First-principles data

We ran MACE-MPA-0 (machine-learned potential) on NbV2O6 (space group P-3m1) (remark: without LO-TO splitting) and found that its highest zone-center phonon is 562 cm⁻¹.

When SiGe (space group P-3m1, #164) ((0001) biaxial strain, ε = -2.4%) is calculated with GFN1-xTB (tight binding), the volume is 22 Å³ per atom.

We ran MACE-MPA-0 (machine-learned potential) on Cd3In2GeO8 (space group Cm) (-2% uniaxial strain along [100]) and found that its energy relative to the unstrained cell is 2.464 meV/atom and its uniaxial stress, positive in tension is -2.756 GPa.

When PtPd₄RuSi₃ (platinum palladium ruthenium silicide) (space group Pm, #6) is calculated with SevenNet-0 (machine-learned potential), the volume is 14 Å³ per atom.